compound  symmetry  case  theory  remark  result
CaLaGaSi  Amm2  neutral He interstitial, 28-atom cell, from the pure elements  HSE  doubtful: it includes the strain energy of another functional's geometry  E_f 1.0 eV
trigonal W4STe7  #156  neutral tellurium vacancy (site 3 of 7), 36-atom supercell  r2SCAN+rVV10  -  mean radial shift ⟨Δr⟩ of the defect's first neighbours (negative if inward) -0.224 Å; maximum change in position of a host atom 0.257 Å
orthorhombic AuPt2Ca3  #65  -  r²SCAN  -  atomic volume 22 Å³/atom
(110) tetragonal CoB surface  #141  4.1-Å-thick slab  r2SCAN+rVV10  -  E_surf 2.6 J/m2
triclinic Li2Si3GeAs6  #1  -  GGA-PBEsol  -  enthalpy of formation -0.2 eV per atom
α-quartz GeO2  P3121  Pt substituting for Ge, 1 in 9  TASK  -  total spin magnetic moment of the cell 1.999 μB; largest local magnetic moment (spin contribution) 0.981 μB
trigonal Ga8P7As  #156  -  DFT-LDA  -  calculated width of the largest electronic gap close to E_F 0.989 eV; calculated highest occupied to lowest unoccupied eigenvalue gap 0.989 eV
GeSi4C4Sn  Cm  neutral C vacancy (4-fold site), 30-atom cell  r²SCAN  -  D(E) averaged from about 0.4 eV below to about 0.4 eV above E_F 0.136 states/eV per atom
LaCu3P2  C2/m  -  GGA-PBEsol  without LO-TO splitting  ω_max(Γ) 340 cm-1
In3Ga2As2Sb3  R3m  (11-20) surface, 4.4 Å film  HSE  -  calculated energy band gap 1.8 eV
orthorhombic Al5Co6Ti  #65  neutral aluminum vacancy (site 2 of 3), 36-atom supercell  r²SCAN  -  D(E) averaged from about 0.4 eV below to about 0.4 eV above E_F 0.436 states/eV per atom
orthorhombic Ag2Au  #70  gallium incorporated on the gold sublattice, sublattice concentration 1/8  HSE  doubtful  ΔE_sub -0.1 eV
(001) beta-Mn-type Al2Mo3C surface  -  5.1-Å-thick slab  PET-OMAD-S (machine-learned potential)  -  E_surf 2.7 J/m2
(001) cubic CsBH4 surface  #216  10.8-Å-thick slab  r2SCAN+D3(BJ)  -  calculated minimum direct band gap 5.989 eV
monoclinic Ni4PtCoFe6  #8  -  HSE  -  D(E) averaged from about 0.4 eV below to about 0.4 eV above E_F 0.384 states/eV per atom; degree of spin polarisation around E_F -43.87 %; largest local magnetic moment (spin contribution) 3.381 μB
monoclinic Sn2BaRb2Se4  #12  -  SevenNet-l3i5 (machine-learned potential)  -  atomic volume 37 Å³/atom